First-principles data

rev-vdW-DF2//r2SCAN+rVV10 predicts that I/Al(111) with 4.8 I atoms nm⁻² adsorbed on the originally clean surface (0.83 nm² cell) (remark: r2SCAN+rVV10 missed its lab check on level shifts) has an electronic work function of 5.06 eV and a change in surface work function compared with the surface before modification of 0.82 eV.
ωB97M-V//r2SCAN+rVV10 predicts that N2O/H:4H-SiC(0001), with each top-layer Si bonded to a single H (coverage 1.02 per nm², intact) (remark: not checked against measurements; at best metastable, as a reacted form is lower in r2SCAN+rVV10) has a binding energy to the surface (negative if bound) of -0.15 eV.
HSE06 on r2SCAN geometries predicts that an O atom (bonded to 1 In, 2 Ga and 1 Zn; 3.90 Å from the defect) at interstitial H (charge -1; as H on metal; nearest metals Zn at 1.6 Å, In at 2.0 Å, In at 3.3 Å, Ga at 3.4 Å and In at 3.6 Å) in a-InGaZnO (In:Ga:Zn = 2:2:1) (remark: such values missed their lab check; a learned potential made the glass; usually not the lowest form at this charge; includes a lasting rearrangement of the glass) has a ¹⁷O QCC (C_Q) of -2.57 MHz.
transition-state theory on PBEsol predicts that a single W adatom on W(110) with 25% of the surface-layer atoms replaced by Mn (remark: not checked against measurements; the added element's arrangement is assumed; the prefactor is assumed, and may be tenfold off) has an exchange frequency per pathway with a surface atom at 25 °C of 1.1e-20 s⁻¹, an exchange frequency per pathway with a surface atom at 100 °C of 3.3e-14 s⁻¹, an exchange frequency per pathway with a surface atom at 250 °C of 8.3e-07 s⁻¹ and an exchange frequency per pathway with a surface atom at 400 °C of 0.011 s⁻¹.
HSE06 on r2SCAN+rVV10 geometries gives polar orthorhombic (Pca21) Hf0.25Zr0.75O2 with Ce on 3.12% of the cation sites (stress-free, one quasi-random Zr24Hf7CeO64 cell, uniform polarization reversal with oxygen crossing the cation planes, through Pbcm) (remark: not checked against measurements) a polarization switching barrier of 170.1 meV per formula unit.
PBEsol ΔSCF on r2SCAN+rVV10 geometries predicts that a C atom (bonded to 2 H, O and C) of intact adsorbed SiMe3(OEt) on adsorbate-free Ru(0001) (coverage 0.99 per nm²) (remark: its lab check passed, but had no case like this; at best metastable, as a reacted form is lower) has a C 1s BE (vs. E_F, one-point calibration to experiment) of 286.15 eV.
HSE06 hybrid DFT predicts that a mercury atom occupying a hafnium lattice site in monoclinic HfO2 in P2_1/c (net spin 0 μB at charge 0 and 1 μB at charge -1) (remark: a lower electronic state was found; the carrier changes its orbital on the way; one vibration describes it poorly; the host also self-traps holes; such barriers missed their lab check, and real ones can be far lower) has a classical thermal barrier for hole capture from the 1D configuration-coordinate model, starting charge state -1 of 0.00 eV.
r2SCAN with HSE06 band edges predicts that P on O's site in hexagonal La2O3 in P-3m1 (on the 2d site with 4 La + 3 O neighbours at a mean 2.60 Å) (remark: r2SCAN misplaces the host's 4f levels; an unsure finite-size correction; the host's gap may be too narrow; this method missed its lab check) has an ε(-/5+) − E_v of 2.94 eV and an E_c − ε(-/5+) of 2.35 eV.
ωB97M(2)//PBE0-D3(BJ) gives the gas-phase reaction PdCp(allyl) + HF → PdCpF + propene (remark: not checked against measurements; the saddle lies below the separated products; the products need a change of spin; the barrier from the reactants' complex may be much higher) a one-step activation enthalpy at 298 K relative to the separated reactants of 97.5 kJ mol⁻¹.
r2SCAN-D4//ωB97X-D3(BJ) predicts that the gas-phase dissociative electron attachment e⁻ + MoO2Cl2(NMe3) → MoOCl2(NMe3) + O⁻ (remark: not checked against measurements; a ground state's spin is unsure) has a thermochemical threshold E_th(0 K) of 4.45 eV.
HISS predicts that oxygen vacancy in amorphous In–Ga–Zn–O (In:Ga:Zn = 3:2:1) (Fermi level at the conduction band minimum, against ½O2) (remark: a learned potential made the glass; not checked against measurements) has a standard deviation across samples of the minimum formation energy plus long-range diffusion barrier, charge +2 of 0.21 eV.
r2SCAN+rVV10 on rescaled rev-vdW-DF2 geometries gives tin substituting for a single silicon atom 3.1 Å beneath the nickel-terminated (100) surface of delta-Ni2Si (axes b < a < c) (remark: the same calculation in rev-vdW-DF2 missed its lab check on pure metals) a segregation energy relative to the equivalent site 3.5 Å below the surface (negative if this site is favored) of 0.04 eV.
DFT (PBEsol) predicts that interstitial Ru in diamond-cubic Ge in Fd-3m (in the lowest form on its migration path) (remark: the same calculation in r2SCAN missed its lab check) has a relaxation volume in charge state 0 of 6.3 Å³.
r2SCAN meta-GGA gives Zn substituting for Al at the Σ5 (210)[001] symmetric tilt grain boundary in L12 Al3Sc (substituting for Al 1.3 Å from the boundary plane, one solute atom per 1.12 nm²) (remark: not checked against measurements) a segregation energy relative to a substitutional site in bulk Al3Sc (negative = favorable segregation) of -0.31 eV.
r2SCAN meta-GGA predicts that Ir in Fm-3m (in uniaxial strain normal to (111), lateral lattice held) (remark: not checked against measurements; approximate; only a few wavevectors were tested) has a true stress at the onset of the first instability (soft phonon mode) of 41.1 GPa and a tensile engineering strain at first instability of 8.1 %.
ωB97M-V//ωB97X-D3(BJ) predicts that the gas-phase ion-pair formation e⁻ + GeF4(OMe2) → GeF3(OMe2)⁺ + F⁻ + e⁻ (remark: not checked against measurements) has a thermochemical threshold E_th(0 K) of 8.89 eV.
r2SCAN+rVV10//rev-vdW-DF2 gives Cp(ads) + O(ads) → cyclo[CCHCHCHCH](ads) + OH(ads) on the Co(0001) surface (remark: the same calculation in rev-vdW-DF2 missed its lab check) an E_a relative to separately adsorbed reactants of 1.21 eV.
ωB97X-D3(BJ) gives the Ni(CH2CHCH2)2 + Zn(C2H5)2 → Ni(CH2CHCH2)(C2H5) + Zn(CH2CHCH2)(C2H5) TS (ligand exchange, gas phase) (singlet path) a r_Zn–C (forming bond) of 2.25 Å and a Mayer bond order of the forming Zn-C bond of 0.49.
r2SCAN+rVV10 with HSE06 band edges gives interstitial W in As2Se3 in C2/m (remark: a lower state may be missing; spin-orbit coupling matters here, and is left out; less sure for a partly filled d or f shell; a charge may not be stable; this method missed its lab check) an ε(2-/0) − E_v of 0.87 eV and an E_c − ε(2-/0) of 0.19 eV.
transition-state theory on rev-vdW-DF2//r2SCAN+rVV10 gives the reaction Si3H8(g) → SiH(SiH3)2* + H* (dissociative adsorption; SiH(SiH3)2 goes to the Ge atom and H to the Si atom) at the two atoms of one dimer (bare Si and bare Ge) on otherwise hydrogen-terminated Si(001) 2x1 surface (2.36 nm² cell) (remark: r2SCAN+rVV10 missed its lab check on barriers) a log k (base 10, s⁻¹) referenced to the adsorbed state, T = 800 °C of 10.9 and a log k (base 10, s⁻¹) referenced to the adsorbed state, T = 1000 °C of 11.1.
B2GP-PLYP-D3(BJ)//ωB97X-D3(BJ) gives gaseous FeCp2 (name: bis(cyclopentadienyl)iron) a vertical ionisation energy (VIE) of 6.52 eV.
rev-vdW-DF2//r2SCAN+rVV10 predicts that the reaction [C2H5O]* + MoCl5 → Cl* + [C2H5O]MoCl4 at a full inhibitor layer of ethanol (bound by EtOH → C2H5O* + ½ H2; 6.7 per nm²) on clean TiN (100) facet (1.78 nm² cell) (remark: not checked against measurements; from a constrained structure, not a true saddle; the adsorbed precursor is ionized, so this holds only at about one per cell) has an energy barrier with respect to the adsorbed state of 2.21 eV.
r2SCAN meta-GGA predicts that CoSi2 in Fm-3m (fluorite-type structure, in uniaxial strain normal to (110), lateral lattice held) (remark: past the first instability in r2SCAN) has a dilatation at 15% applied strain in tension of 15.0 %, a dilatation at 18% applied strain in tension of 18.0 %, a dilatation at 21% applied strain in tension of 21.0 %, a dilatation at 24% applied strain in tension of 24.0 %, a dilatation at 27% applied strain in tension of 27.0 % and a dilatation at 30% applied strain in tension of 30.0 %.
DFT (PBEsol) gives an anatase-phase TiO2/SnO2 superlattice with (100) interfaces (1 and 1 cation planes in turn, stress-free, space group Pmma, the ideal anatase cell's axes) (remark: not checked against measurements) a lattice parameter along the a axis of 3.828 Å, a lattice constant b of 3.907 Å, a cell parameter along the c axis of 10.090 Å and a formula-unit volume of 37.73 Å³.